Computed values

Compound  Symmetry  Case  Method  Result
HfTi<sub>5</sub>C<sub>3</sub>N<sub>3</sub>  No. 6  neutral nitrogen antisite on the carbon site (N<sub>C</sub>) (site 2 of 3), 24-atom cell, from the pure elements  PBE  E<sub>f</sub> -1.78 eV
ScInAl<sub>2</sub>N<sub>4</sub>  No. 166  (11-20) face, 6.2 Å film  PBE  surface formation energy 1.90 J/m²